Compound & Symmetry & System & Functional & Remark & Highest Γ-point phonon frequency [cm⁻¹] \\
\hline
CrSe2 (chromium diselenide) & - & 2D sheet & LDA & not the ground state; without LO-TO splitting & 282 \\
Cu9Zn2 & C2/m & - & MACE-MPA-0 (machine-learned potential) & without LO-TO splitting & 208 \\
Zn3Ag5 & P2/m & - & GGA-PBEsol & without LO-TO splitting & 186 \\
C20H20AsF6O4S12 & P-1 & at 2 GPa & r2SCAN+D3(BJ) & without LO-TO splitting & 3187 \\
LiAu3La4 & Pmm2 & - & SevenNet-0 (machine-learned potential) & without LO-TO splitting & 296 \\
Ni2TiTa & P4/mmm & - & PET-OMat-S (machine-learned potential) & without LO-TO splitting & 225 \\
CuLiSO4 & I-4 & - & MACE-MPA-0 (machine-learned potential) & without LO-TO splitting & 983 \\
SnAlFe6C2 & Fm-3m & - & GGA-PBEsol & without LO-TO splitting & 794 \\